Computed values

optB86b-vdW predicts that IrRhPt<sub>10</sub> (C2/m) (remark: doubtful: it includes the strain energy of another functional's geometry) has an energy of mixing from RhPt5 and IrPt5 in the Cmmm structure of -1.609 meV/atom.